rev-vdW-DF2//r²SCAN+rVV10 gives adsorbed C2H2 on Si(111):H with every surface Si site bearing one H (molecularly adsorbed at 0.87 per nm²) (remark: not checked against measurements) an adsorbate binding energy E_b (more negative = stronger binding) of -0.12 eV. RPBE-D3//r²SCAN+rVV10 predicts that ZrCl4 adsorbed on fluorinated α-Al2O3(1-102), with 8.2 terminal F and 8.2 bridging F per nm² (coverage 0.82 per nm², intact) (remark: not checked against measurements; partly dissociated, with a bond stretched by over 18%; the surface is metastable, as it has a lower form; a bond of the surface opens) has an adsorbate binding energy E_b (more negative = stronger binding) of -1.41 eV. PBEsol on r²SCAN geometries predicts that antimony diffusion via vacancies in IrSi [Pnma] (substitutional on the Si site, paired with a Si vacancy, b < a < c setting) (remark: not checked against measurements; an upper bound; activation energies built on it missed their lab check) has a diffusion barrier along [010] of 1.59 eV, an upper bound on the 3D migration barrier of 3.16 eV and a highest saddle-point energy for solute jumps, relative to the most stable solute–vacancy pair of 1.28 eV. LAK on r²SCAN geometries predicts that an O atom (bonded to 4 Zn; 3.72 Å from the defect) at interstitial H (charge +1; as a hydroxyl; nearest metals Zn at 2.4 Å, Zn at 2.5 Å, Zn at 2.5 Å, Ga at 3.0 Å and Zn at 3.0 Å) in amorphous Ga-Zn mixed oxide with a molar Ga-to-Zn ratio of 1:1 (remark: such values missed their lab check; a learned potential made the glass) has a ¹⁷O C_Q of 1.44 MHz.